First-principles data

Si-site Ru at the (110) twin boundary in NiSi (MnP structure type), one solute per 0.68 nm² of boundary area by RPBE (remark: not checked against measurements) => ΔE_seg for the lowest-energy segregation site, bulk NiSi substitutional reference (negative = attractive) -1.14 eV